Computed values

Compound	Case	Theory	Remark	Result
gaseous CrI	name: chromium monoiodide	binary-encounter-Bethe (BEB) theory on Hartree-Fock orbitals with an ωB97M-V threshold	not checked against measurements; its ionization threshold is unsure	total electron-impact ionization cross section at 8 eV 0.00773 Å²; total electron-impact ionization cross section at 10 eV 0.953 Å²; total electron-impact ionization cross section at 12 eV 2.41 Å²; total electron-impact ionization cross section at 15 eV 4.42 Å²
gaseous CoH(cod)	name: (1,5-cyclooctadiene)hydridocobalt	binary-encounter-Bethe (BEB) theory on G0W0 levels//ωB97X-D3(BJ)	not checked against measurements; a ground state's spin is unsure	total electron-impact ionization cross section at 8 eV 0.176 Å²; total electron-impact ionization cross section at 10 eV 0.863 Å²; total electron-impact ionization cross section at 12 eV 1.91 Å²; total electron-impact ionization cross section at 15 eV 4.40 Å²; total electron-impact ionization cross section at 20 eV 9.53 Å²; total electron-impact ionization cross section at 30 eV 17.3 Å²
gaseous AlMe(NEtMe)	name: (ethylmethylamido)(methyl)aluminium	binary-encounter-Bethe (BEB) theory on G0W0 levels//ωB97X-D3(BJ)	not checked against measurements	total electron-impact ionization cross section at 8 eV 0.107 Å²; total electron-impact ionization cross section at 10 eV 0.767 Å²; total electron-impact ionization cross section at 12 eV 1.58 Å²; total electron-impact ionization cross section at 15 eV 3.57 Å²; total electron-impact ionization cross section at 20 eV 7.80 Å²; total electron-impact ionization cross section at 30 eV 13.6 Å²
gaseous Y(OH)	name: hydroxoyttrium	binary-encounter-Bethe (BEB) theory on G0W0 levels//ωB97X-D3(BJ)	not checked against measurements	total electron-impact ionization cross section at 8 eV 1.72 Å²; total electron-impact ionization cross section at 10 eV 3.13 Å²; total electron-impact ionization cross section at 12 eV 4.15 Å²; total electron-impact ionization cross section at 15 eV 5.49 Å²; total electron-impact ionization cross section at 20 eV 6.93 Å²; total electron-impact ionization cross section at 30 eV 8.15 Å²